DFT results

| formula | space group | method | calculated smallest direct gap [eV] | experimental value |
|---|---|---|---|---|
| zinc-blende gallium mononitride | F-43m | GW (G0W0 from LDA) | 3.049 | band gap = 3.3 eV (zincblende, 0 K) |